{"formula": "model 2 of the SiO2/Si(001) interface", "case": "Si dangling bond (backed by three Si, a centre of the Pb family) near the interface, 1.2 Å into the Si from interface 2, total charge 0, reaction: Si-H + NH3 → Si-NH2 + H2", "xc": "r²SCAN", "remark": "one path at one site in one model; the bonds that change differ from those named; the products have a lower arrangement; not checked against measurements", "energy of the final state relative to the neutral passivated site alone and NH3 in the gas [eV]": 1.39}